Computed values

According to r2SCAN+rVV10, a surface Si atom (bonded to 4 Ni and Si, and to Si of the adsorbate; 0.2 Å above the adsorbate-free surface's top heavy atom; one of 2 alike) beside reacted SiCl2 (split into ClSi (on Ni and Si) and Cl (on Si)) on clean NiSi(010) surface (indexed in Pnma with b as the shortest axis) (coverage 0.89 per nm²) (remark: the thin slab distorts; the surface is metastable, as it has a lower form; other products may be lower) has a shortest bond length Si-Ni of 2.27 Å, a longest bond length Si-Ni of 2.47 Å, a bond length Si-Si of 2.55 Å and a bond length Si-Si (to the adsorbate) of 2.39 Å. According to B2GP-PLYP-D3(BJ)//ωB97X-D3(BJ), the gas-phase reaction e + Fe(CO)3(PH3) → PH3⁺ + Fe(CO)3 + 2e (remark: not checked against measurements; a ground state's spin is unsure; spin-contaminated) has a thermochemical threshold energy at 0 K of 10.77 eV. At the DFT (PBEsol) level, the band of the bend of OH bonded to two Al (the highest in wavenumber of 3 such; one mode per cell) at the reacting site before the step O-H* + SiMe2(NMe2)2 → O-SiMe2(NMe2)* + HNMe2 on hydroxylated α-Al2O3(0001) surface with 15.3 bridging OH groups per nm² (1.4 nm² cell) (remark: such values missed their lab check in r2SCAN+rVV10) shows a harmonic wavenumber of 913 cm-1. At the r2SCAN+rVV10 level, the reaction O-AlCl2* + H → O-AlCl* + HCl (ligand's removal by a hydrogen atom; following O-H* + AlCl3 → O-AlCl2* + HCl; the grafted Al is bonded to one O and one OH of the surface) on SiO2(101) surface (α-cristobalite) bearing 4.9 OH/nm² as single silanols (1.63 nm² cell) shows a H-Cl distance at the transition state (a bond that the reaction forms) of 1.43 Å, a Al-Cl distance at the transition state (a bond that the reaction breaks) of 2.61 Å and a lower bound on the transition state's imaginary frequency of 182 cm-1.